Computed values

| formula | system | theory | remark | result |
|---|---|---|---|---|
| aqueous cleavage of the Si-O bond of Si(OH)2(O⁻)-OSiH3 (a cluster model of SiO2 in an alkali) by acid hydrolysis with H3O⁺ | 3 extra explicit H2O, [etchant] = 1 M, associative pathway | ωB97M-V/SMD//B3LYP-D4 | this method missed its lab check; in ωB97M-V/SMD it lies below a neighboring minimum, so is no barrier from that side | Gibbs energy of the second transition state relative to the separated reactants (2 H transfers, 25 °C) 5.1 kJ/mol; Gibbs energy of the third transition state relative to the separated reactants (Si-O breaks and H transfer, 25 °C) 2.8 kJ/mol |
| aqueous cleavage of the Si-O bond of SiF2-O in the ring SiF2O(SiH2O)4 (a cluster model of SiO2) by water | associative reaction in pure water with 3 more waters included explicitly | ωB97M-V/SMD//B3LYP-D4 | this method missed its lab check; in ωB97M-V/SMD it lies below a neighboring minimum, so is no barrier from that side | Gibbs energy of the second transition state relative to the separated reactants (H transfer, 25 °C) 16.7 kJ/mol; Gibbs energy of the third transition state relative to the separated reactants (H transfer, 25 °C) 37.7 kJ/mol; Gibbs energy of the fourth transition state relative to the separated reactants (Si-O breaks, 25 °C) 39.8 kJ/mol |
| the aqueous cleavage of the B-O bond of B(OH)2-OSi(OH)3 (a cluster model of borosilicate glass) by water (helped by H3PO4) | 3 further explicit waters, etchant at 1 mol/L, associative path | ωB97M-V/SMD//B3LYP-D4 | this method missed its lab check; in ωB97M-V/SMD it lies below a neighboring minimum, so is no barrier from that side | Gibbs energy of the second transition state relative to the separated reactants (2 H transfers, 25 °C) 53.7 kJ/mol; Gibbs energy of the third transition state relative to the separated reactants (B-O breaks, 25 °C) 55.3 kJ/mol |
| the aqueous oxidation of the Si-H bond of Si(OH)2F-H by HO2⁻ | 3 further explicit waters, etchant at 1 mol/L, multistep oxidation | ωB97M-V/C-PCM//B3LYP-D4 | this method missed its lab check; probably too high, as this functional overestimates saddles with a long O-O bond | Gibbs energy of the second transition state relative to the separated reactants (H-O forms, Si-H breaks and O-O breaks, 25 °C) 34.3 kJ/mol |